r2SCAN+SOC + Boltzmann transport with a constant mean free path predicts that BaSi$_{2}$ [P6/mmm, #191] (r2SCAN-optimized geometry) (remark: the same calculation in r2SCAN missed its lab check; the lattice has imaginary phonons at 295 K in one or more functionals; so anisotropic that a polycrystal's value can lie far from the mean) has an apparent carrier density from the size of the mean Hall coefficient at 295 K of 12.2 ×10²² cm⁻³ and a Hall mobility at 295 K per nm of mean free path of 0.414 cm²/(V s). LAK + Boltzmann transport with a constant mean free path gives Mn5Si3-type Y$_{5}$Si$_{3}$ (r2SCAN-optimized geometry) (remark: the same calculation in r2SCAN missed its lab check) an apparent carrier density from the size of the mean Hall coefficient at 295 K of 0.398 ×10²² cm⁻³ and a Hall mobility at 295 K per nm of mean free path of 3.72 cm²/(V s).